Computed values

[ωB97M-V//ωB97X-D3(BJ)] the gas-phase dissociative electron attachment e⁻ + La(tBu)Cl2 → LaCl2 + tBu⁻ (remark: not checked against measurements): thermodynamic energy threshold E_thr at 0 K = 2.72 eV
[CCSD(T)//ωB97X-D3(BJ)] gas-phase dissociative electron attachment e⁻ + SiCl2(NHMe2) → SiCl2⁻ + HNMe2 (remark: not checked against measurements): thermodynamic energy threshold E_thr at 0 K = 0.06 eV
[ωB97M-V//ωB97X-D3(BJ)] the gas-phase dissociative electron attachment e⁻ + Zr(OMe)3(SMe) → Zr(OMe)2(SMe)⁻ + OCH3 (remark: not checked against measurements): thermodynamic energy threshold E_thr at 0 K = 4.48 eV
[PBE0-D3(BJ)//ωB97X-D3(BJ)] the gas-phase dissociative electron attachment e⁻ + YH(vinyl)2 → Y(vinyl)2⁻ + H (remark: not checked against measurements): thermodynamic energy threshold E_thr at 0 K = 2.36 eV
[PBE0-D3(BJ)//ωB97X-D3(BJ)] gas-phase dissociative ionization e⁻ + Ta(NtBu)H → Ta(NtBu)⁺ + H + 2 e⁻ (remark: not checked against measurements; a ground state's spin is unsure; lacks the spin-orbit correction): thermodynamic energy threshold E_thr at 0 K = 9.35 eV
[CCSD(T)//ωB97X-D3(BJ)] dissociative attachment process e + SF₃Cl → Cl⁻ + SF₃ in the gas phase (remark: not checked against measurements): thermodynamic energy threshold E_thr at 0 K = -1.15 eV
[r2SCAN-D4//ωB97X-D3(BJ)] the gas-phase dissociative ionization e⁻ + HNMe2 → CH2NHMe + H⁺ + 2 e⁻, parent molecule: dimethylamine: thermodynamic energy threshold E_thr at 0 K = 17.29 eV
[r2SCAN-D4//ωB97X-D3(BJ)] gas-phase dissociative ionization e⁻ + GaF3(NHMe2) → GaF2(NHMe2)⁺ + F + 2 e⁻ (remark: not checked against measurements): thermodynamic energy threshold E_thr at 0 K = 12.50 eV
[B2GP-PLYP-D3(BJ)//ωB97X-D3(BJ)] dissociative ionization of gaseous TaF₂(OH) into TaF(OH) + F⁺ + 2 e⁻ by electron impact (remark: not checked against measurements; a ground state's spin is unsure): thermodynamic energy threshold E_thr at 0 K = 24.05 eV
[r2SCAN-D4//ωB97X-D3(BJ)] reaction BCl(NH₂)(g) + e⁻ → B(NH₂)⁺(g) + Cl⁻(g) + e⁻ (remark: not checked against measurements): thermodynamic energy threshold E_thr at 0 K = 9.21 eV
[ωB97M-V//ωB97X-D3(BJ)] dissociative attachment process e + C₂F → F⁻ + C2 in the gas phase, parent molecule: fluoroethynyl radical (remark: not checked against measurements; unsure, as CCSD(T) disagrees): thermodynamic energy threshold E_thr at 0 K = 1.71 eV
[CCSD(T)//ωB97X-D3(BJ)] reaction CuO₂(g) + e⁻ → CuO⁺(g) + O⁻(g) + e⁻ (remark: not checked against measurements; a ground state's spin is unsure): thermodynamic energy threshold E_thr at 0 K = 10.42 eV
[PBE0-D3(BJ)//ωB97X-D3(BJ)] gas-phase dissociative ionization e⁻ + InCl(OMe) → In(OMe)⁺ + Cl + 2 e⁻ (remark: not checked against measurements): thermodynamic energy threshold E_thr at 0 K = 10.24 eV
[B2GP-PLYP-D3(BJ)//ωB97X-D3(BJ)] gas-phase dissociative electron attachment e⁻ + GeH(OMe)3 → GeH(OMe)2⁻ + OCH3 (remark: not checked against measurements): thermodynamic energy threshold E_thr at 0 K = 1.89 eV
[B2GP-PLYP-D3(BJ)//ωB97X-D3(BJ)] reaction WOS(g) + e⁻ → WO⁺(g) + S⁻(g) + e⁻ (remark: not checked against measurements; a ground state's spin is unsure): thermodynamic energy threshold E_thr at 0 K = 10.82 eV
[ωB97M-V//ωB97X-D3(BJ)] dissociative electron capture by gaseous WOI to give WI⁻ and atomic oxygen (remark: not checked against measurements; a ground state's spin is unsure): thermodynamic energy threshold E_thr at 0 K = 5.57 eV
[PBE0-D3(BJ)//ωB97X-D3(BJ)] gas-phase dissociative electron attachment e⁻ + CoMe(CO)2 → Co(CO)2⁻ + CH3 (remark: not checked against measurements; a ground state's spin is unsure): thermodynamic energy threshold E_thr at 0 K = 1.05 eV
[r2SCAN-D4//ωB97X-D3(BJ)] gas-phase dissociative electron attachment e⁻ + GeCl2(SMe2) → GeCl(SMe2) + Cl⁻ (remark: not checked against measurements): thermodynamic energy threshold E_thr at 0 K = 0.43 eV
[PBE0-D3(BJ)//ωB97X-D3(BJ)] the gas-phase dissociative ionization e⁻ + TiCp(NMe2)3 → Ti(NMe2)3 + Cp⁺ + 2 e⁻ (remark: not checked against measurements): thermodynamic energy threshold E_thr at 0 K = 11.51 eV
[PBE0-D3(BJ)//ωB97X-D3(BJ)] gas-phase dissociative electron attachment e⁻ + In(EtCp)Me → In(EtCp) + CH3⁻ (remark: not checked against measurements): thermodynamic energy threshold E_thr at 0 K = 0.34 eV
[r2SCAN-D4//ωB97X-D3(BJ)] gas-phase electron–ClCO collision process yielding the CO⁺ fragment ion, a neutral Cl atom and 2 free electrons (remark: not checked against measurements): thermodynamic energy threshold E_thr at 0 K = 14.62 eV
[B2GP-PLYP-D3(BJ)//ωB97X-D3(BJ)] gas-phase ion-pair formation e⁻ + HfCl3(OtBu) → HfCl3⁻ + OtBu⁺ (rearranged) + e⁻ (remark: not checked against measurements): thermodynamic energy threshold E_thr at 0 K = 10.18 eV
[ωB97M-V//ωB97X-D3(BJ)] gas-phase ion-pair formation e⁻ + aniline → C6H6N⁺ (SMILES [NH]c1ccccc1) + H⁻ + e⁻ (remark: not checked against measurements): thermodynamic energy threshold E_thr at 0 K = 11.09 eV
[B2GP-PLYP-D3(BJ)//ωB97X-D3(BJ)] the gas-phase dissociative ionization e⁻ + InMe2(nBu) → InMe(nBu) + CH3⁺ + 2 e⁻ (remark: not checked against measurements): thermodynamic energy threshold E_thr at 0 K = 12.42 eV